Calculated properties

* F-terminated α-quartz SiO2(0001) (9.7 F/nm²), etch step (*O)SiF3 + HF(g) + H2O(g) → *OH + H2O(g) + SiF4(g) (HF breaking the last Si-O back bond, with H2O as the proton's relay; once the site has reacted with 1 HF), A_cell = 1.44 nm²: HSE06-D3(BJ)//r2SCAN+rVV10 with a CCSD(T) cluster correction (remark: not checked against measurements) combined adsorption energy E_ads of both molecules in the pre-reaction complex (negative if favourable) -0.64 eV, ΣE(isolated products) − ΣE(isolated reactants) -0.08 eV, ΔE_rxn from isolated reactants to adsorbed products (before desorption) -1.05 eV, desorption energy E_des of both gas-phase products 0.97 eV